Computed values

HfZrO4 (space group Pc), La on Hf's site next to N on O's site, polar orthorhombic phase, Hf and Zr in alternate (001) planes, charge +1, spin 1/2, on the O site with 2 Hf and 2 Zr at a mean 2.19 Å, about C1 symmetry, nucleus: O with 2 Hf at 2.11 to 2.25 Å and 2 Zr at 2.16 to 2.38 Å, 2.63 Å from the atom with the most spin by DD-PBE0 on HSE06 geometries (remark: this charge is never the stable one) → isotropic ¹⁷O hyperfine coupling a -2.85 MHz, axial ¹⁷O hyperfine coupling b (A∥ = a + 2b) -2.92 MHz, quadrupole coupling eQVzz/h of ¹⁷O 1.09 MHz, net spin on the atom (in its Voronoi cell) 0.016 electrons
hexagonal gallium nitride (space group P6₃mc, No. 186), Cu interstitial at an a-type TED, Burgers vector 1/3⟨11-20⟩, line along [0001], glide plane (1-100), core structure: 8 ring, one defect per 10.4 Å of line by r2SCAN meta-GGA (remark: this method missed its lab check in Si; the clean core has a lower form, which was corrected for; the core shifts or is rebuilt, so it depends on the defects' spacing) → binding energy to the dislocation (positive if they attract, charge +1) 4.37 eV